At the PBE0-D3(BJ)/SMD//B3LYP-D4 level, Si(CH$_{3}$)$_{2}$(OH)–OSi(OH)$_{3}$ + H$_{3}$O⁺(aq) (Si–O acid hydrolysis, low-k OSG cluster model) (3 further explicit waters, etchant at 1 mol/L, associative path) (remark: this method missed its lab check; in ωB97M-V/SMD it lies below a neighboring minimum, so is no barrier from that side; probably too high, as the hydronium must stay beside the bond) shows a relative Gibbs energy of TS1 (Si-O bond forming and H transfer, 25 °C, separated reactants taken as zero) of 86.3 kJ/mol.
According to PBE0-D3(BJ)/SMD//B3LYP-D4, the aqueous cleavage of the Si-O bond of Si(CH(CH3)2)(OH)2-OSiH3 (a cluster model of a low-k film or a silane's monolayer) by acid hydrolysis with H3O⁺ (3 further explicit waters, etchant at 1 mol/L, associative path) (remark: this method missed its lab check; in ωB97M-V/SMD it lies below a neighboring minimum, so is no barrier from that side; probably too high, as the hydronium must stay beside the bond) has a ΔG(separated reactants → TS1) for Si-O formation with 2 H transfers at 25 °C of 94.4 kJ/mol and a G$_{rel}$ of transition state 2 (H transfer and Si–O bond rupture, 25 °C, zero at the isolated reactants) of 91.6 kJ/mol.
At the PBE0-D3(BJ)/SMD//B3LYP-D4 level, the aqueous cleavage of the Si-O bond of Si(OSi(OH)3)2F-OSi(OH)3 (a cluster model of SiO2) by water (helped by H3PO4) (3 further explicit waters, etchant at 1 mol/L, associative path) (remark: this method missed its lab check; in ωB97M-V/SMD it lies below a neighboring minimum, so is no barrier from that side) shows a G$_{rel}$ of the 1st TS (forming Si–O bond, 25 °C, zero at separated reactants) of 51.8 kJ/mol, a relative free energy of the second transition structure (H transfer) at 25 °C, with the sum of the isolated reactants set to zero of 52.8 kJ/mol and a ΔG(separated reactants → H-transfer TS3) at 25 °C of 51.4 kJ/mol.
According to PBE0-D3(BJ)/SMD//B3LYP-D4, Si-O cleavage by aqueous HO$_{2}$⁻ (O-O bond preserved) in a Si(OSiH$_{3}$)F$_{2}$-OSiH$_{3}$ cluster representing SiO$_{2}$ (3 further explicit waters, etchant at 1 mol/L, associative path) (remark: this method missed its lab check; no saddle was found, so a constrained structure stands in for it) has a G$_{rel}$ of the 1st TS (forming Si–O bond, 25 °C, zero at separated reactants) of 33.3 kJ/mol.
According to LC-ωPBE-D3(BJ)/SMD//B3LYP-D4, the aqueous cleavage of the Si-N bond of SiF3-NHSiH3 (a cluster model of silicon nitride) by water (helped by HF) (3 further explicit waters, etchant at 1 mol/L, associative path) (remark: this method missed its lab check; in ωB97M-V/SMD it lies below a neighboring minimum, so is no barrier from that side; the vibrations don't confirm a saddle) has a G$_{rel}$ of the 1st TS (forming Si–O bond, 25 °C, zero at separated reactants) of 30.8 kJ/mol.
At the ωB97M-V/C-PCM//B3LYP-D4 level, the aqueous cleavage of the Si-O bond of SiF2-O in the ring SiF2O(SiH2O)4 (a cluster model of SiO2) by OH⁻ (3 further explicit waters, etchant at 1 mol/L, associative path) (remark: this method missed its lab check; no saddle was found, so a constrained structure stands in for it) shows a relative Gibbs energy of TS1 (Si-O bond forming and H transfer, 25 °C, separated reactants taken as zero) of 40.3 kJ/mol.
According to LC-ωPBE-D3(BJ)/SMD//B3LYP-D4, silicon–hydrogen bond scission in Si(OH)F$_{2}$-H on reaction with HF$_{2}$⁻ under aqueous conditions (3 further explicit waters, etchant at 1 mol/L, associative path) (remark: this method missed its lab check; in ωB97M-V/SMD it lies below a neighboring minimum, so is no barrier from that side) has a G$_{rel}$ of the 1st TS (forming Si–F bond, 25 °C, zero at separated reactants) of 23.4 kJ/mol.
According to PBE0-D3(BJ)/SMD//B3LYP-D4, Ge-Si bond breaking by NH$_{2}$O⁻(aq) in SiGe modeled as a GeH$_{2}$(SiH$_{3}$)-SiH$_{3}$ cluster (3 further explicit waters, etchant at 1 mol/L, direct path with no adduct) (remark: this method missed its lab check; no saddle was found, so a constrained structure stands in for it) has a free energy of TS1 (forming Ge-O, breaking Ge-Si) relative to isolated reactants at 25 °C of 116.5 kJ/mol.
According to r2SCAN-D4/SMD//B3LYP-D4, Si-O bond breaking by NH$_{2}$O⁻(aq) in SiO$_{2}$ modeled as a SiF$_{3}$-OSiH$_{3}$ cluster (3 further explicit waters, etchant at 1 mol/L, associative path) (remark: this method missed its lab check; no saddle was found, so a constrained structure stands in for it; in ωB97M-V/SMD it lies below a neighboring minimum, so is no barrier from that side) has a relative Gibbs energy of TS1 (Si-N bond forming and H transfer, 25 °C, separated reactants taken as zero) of 31.3 kJ/mol.
At the ωB97M-V/C-PCM//B3LYP-D4 level, Si-O bond cleavage in SiF$_{3}$-OH by H$_{3}$PO$_{4}$ in aqueous solution (3 further explicit waters, etchant at 1 mol/L, associative path) (remark: this method missed its lab check; the vibrations don't confirm a saddle) shows a G$_{rel}$ of the 1st TS (forming Si–O bond, 25 °C, zero at separated reactants) of 23.4 kJ/mol.
According to ωB97M-V/C-PCM//B3LYP-D4, the solution-phase oxidation by HO$_{2}$⁻ of the Ge–Si linkage in GeF$_{3}$–SiH$_{3}$ (a cluster mimicking SiGe, with water as solvent) (3 further explicit waters, etchant at 1 mol/L, multistep oxidation) (remark: this method missed its lab check; no saddle was found, so a constrained structure stands in for it; in ωB97M-V/SMD it lies below a neighboring minimum, so is no barrier from that side) has a Gibbs energy of the first transition state relative to the separated reactants (Si-O forms and Ge-Si breaks, 25 °C) of 4.6 kJ/mol.
At the ωB97M-V/SMD//B3LYP-D4 level, the wet-etch step in which aqueous OH⁻ breaks the Si-O bond of Si(OH)$_{2}$-O in a Si(OH)$_{2}$O(SiH$_{2}$O) ring model of strained SiO$_{2}$ (3 further explicit waters, etchant at 1 mol/L, associative path) (remark: this method missed its lab check; in ωB97M-V/SMD it lies below a neighboring minimum, so is no barrier from that side) shows a G$_{rel}$ of the 1st TS (forming Si–O bond, 25 °C, zero at separated reactants) of 4.5 kJ/mol and a G$_{rel}$ of the 3rd TS (2 H transfers, T = 25 °C, separated reactants as reference) of 5.0 kJ/mol.
According to ωB97M-V/SMD//B3LYP-D4, the reaction of H$_{3}$PO$_{4}$ with the SiF$_{2}$O(SiH$_{2}$O)$_{2}$ ring (a cluster representing strained SiO$_{2}$) in water that breaks the Si–O bond of SiF$_{2}$-O (3 further explicit waters, etchant at 1 mol/L, associative path) (remark: this method missed its lab check; in ωB97M-V/SMD it lies below a neighboring minimum, so is no barrier from that side) has a G$_{rel}$ of the 1st TS (forming Si–O bond, 25 °C, zero at separated reactants) of 31.2 kJ/mol.
According to ωB97M-V/SMD//B3LYP-D4, the aqueous cleavage of the Si-O bond of Si(OH)2F-OSiH3 (a cluster model of SiO2) by acetic acid (3 further explicit waters, etchant at 1 mol/L, associative path) (remark: this method missed its lab check; in ωB97M-V/SMD it lies below a neighboring minimum, so is no barrier from that side) has a ΔG(separated reactants → TS1) for Si-O formation with 2 H transfers at 25 °C of 43.9 kJ/mol and a relative free energy of the second transition structure (H transfer) at 25 °C, with the sum of the isolated reactants set to zero of 68.4 kJ/mol.
According to r2SCAN-D4/SMD//B3LYP-D4, the breaking of the silicon-silicon bond in SiH(SiH$_{3}$)(OH)-SiH$_{3}$ (a molecular model of silicon) by HF under aqueous conditions (3 further explicit waters, etchant at 1 mol/L, associative path) (remark: this method missed its lab check; in ωB97M-V/SMD it lies below a neighboring minimum, so is no barrier from that side) has a ΔG(separated reactants → TS1) for Si-F formation with 2 H transfers at 25 °C of 52.0 kJ/mol.
At the ωB97M-V/C-PCM//B3LYP-D4 level, the solution-phase oxidation by HO$_{2}$⁻ of the In–P linkage in In(OH)$_{2}$(H$_{2}$O)–PH$_{2}$ (a cluster mimicking InP, with water as solvent) (3 further explicit waters, etchant at 1 mol/L, multistep oxidation) (remark: this method missed its lab check; probably too high, as this functional overestimates saddles with a long O-O bond; includes the metal's uptake of water; the metal may hold too few waters) shows a Gibbs energy of the first transition state relative to the separated reactants (P-O forms, O-O breaks and 2 H transfers, 25 °C) of 60.1 kJ/mol.